Computed values

crystal; system; theory; remark; shortest As–Ga bond length [angstrom]; longest As–Ga bond length [angstrom]; arsenic–arsenic bond length [angstrom]
bare GaAs(110); "surface As atom (bonded to 2 Ga and As; 1.0 Å above the adsorbate-free surface's top heavy atom) beside reacted SF6 (split into F3S (with no bond to the surface) and 3 × F (on Ga)), coverage 0.74 per nm²"; r2SCAN+rVV10; other products may be lower; 2.55; 2.62; 2.61